Computed values

Crystal & Space group & Case & Theory & Remark & Result \\
\hline
rocksalt (RS) Al$_{0.75}$Sc$_{0.25}$N supercell with substitutional doping of 8.33 Ti per 100 cations and 8.33 C per 100 anions & - & stress-free, Al$_{32}$Sc$_{12}$Ti$_4$C$_4$N$_{44}$ SQS supercell, one configuration & r2SCAN+rVV10 & the same calculation in HSE06 missed its lab check & theoretical energy band gap (counting any defect levels) 1.02 eV \\
MoP & P-6m2 & dissolved Ta, element-rich limits at μ$_i$ = μ$_i$(pure element) or where a vacancy formation energy reaches zero, other compounds neglected & r²SCAN & not checked against measurements & activation energy for interstitial diffusion at equilibrium under Mo-rich conditions, referenced to the most stable site 8.66 eV; activation energy for interstitial diffusion at equilibrium under P-rich conditions, referenced to the most stable site 10.08 eV \\
amorphous InGaZnO4 of low density (4.75 g/cm³) & - & Ga atom (neighbours O at 1.85, 1.88, 1.90 and 1.92 Å; H at 1.91 Å; nearest metal Ga at 3.02 Å; 1.91 Å from the defect) at an O vacancy with one H 4.1 Å away (charge 0; as H on metal; the missing O was bonded to 1 In and 2 Ga; the metals nearest to the vacant site are In at 1.7 Å, Ga at 2.3 Å, Zn at 2.3 Å, Zn at 3.8 Å and Ga at 3.8 Å) & r²SCAN & not checked against measurements; a learned potential made the glass; this method's Ga and In couplings were 30 to 70% too small in two measured radicals; the isotropic part lacks core polarization; this form is never the stable one in HSE06 & Ga-69 isotropic HFCC 65.1 MHz; ⁶⁹Ga principal HFCC (smallest in magnitude) 61.4 MHz; intermediate-magnitude ⁶⁹Ga A-tensor principal component 61.7 MHz; largest-magnitude principal component of the gallium-69 hyperfine interaction 72.1 MHz \\
Sc-doped GaAs (F-43m, 6.25% of Ga sites substituted, 1.4×10²¹ cm⁻³) & - & non-SOC calculation, ordered array of neutral impurities, host at its undoped r2SCAN lattice constants & HSE06 on r2SCAN geometries & not checked against measurements & second Sc d level from the bottom in the conduction band, centroid E − E$_{VBM}$ 4.18 eV; lower edge of the second-lowest Sc d resonance in the conduction band relative to the valence band maximum 4.17 eV; second-lowest Sc d CB-level top, E − E$_{VBM}$ 4.19 eV; occupancy of the second-lowest-energy Sc d-like state in the CB 0.0 %; Sc-projected weight of the second-lowest Sc d level within the conduction band 52 % \\
isolated Ge atom adsorbed on a bare, distorted cubic TaN(100) slab & - & - & RPBE & the same calculation in r2SCAN+rVV10 missed its lab check on barriers; a soft, vacancy-free slab, unlike the real crystal & surface migration energy by the hopping mechanism, easiest direction 0.843 eV \\
hydroxylated α-cristobalite SiO$_2$(101) with 4.9 single silanols per nm² & - & reaction O-SiMe2(OMe)* + O3 → O-SiMe(OMe)(OOOMe)* (oxidant's insertion; following O-H* + SiMe2(OMe)2 → O-SiMe2(OMe)* + MeOH; the grafted Si is bonded to one O of the surface), 1.63 nm² simulation cell & r2SCAN+rVV10 & - & Si-O internuclear distance across the new bond in the optimized product structure 1.68 Å; C-O internuclear distance across the new bond in the optimized product structure 1.43 Å \\
monoclinic HfO$_2$ & - & $\mathrm{Al_{Hf}}$-$\mathrm{S_{O}}$, most favourable atomic arrangement for each defect charge & r²SCAN & not checked against measurements & lowest diagonal component of the elastic dipole tensor in its principal axes, for charge state +3 and a Fermi level at the valence band edge (positive if it swells the crystal) -5.5 eV; elastic dipole tensor, middle principal component, q = +3, E$_F$ at VBM, positive if the defect expands the lattice 9.9 eV; elastic dipole tensor, max. principal value (q = +3, E$_F$ at VBM, > 0 for expansion) 12.3 eV \\
amorphous In-Ga oxide (In:Ga = 1:1) & - & Ga atom (bonded to 4 O; 3.42 Å from the defect) at an O vacancy (charge +2; the missing O was bonded to 1 In and 2 Ga; nearest metals Ga at 1.8 Å, Ga at 2.3 Å, In at 2.5 Å, In at 3.1 Å and In at 3.4 Å) & LAK on r2SCAN geometries & such values missed their lab check; a learned potential made the glass & ⁷¹Ga quadrupole coupling C_Q (eQV_zz/h) 16.2 MHz \\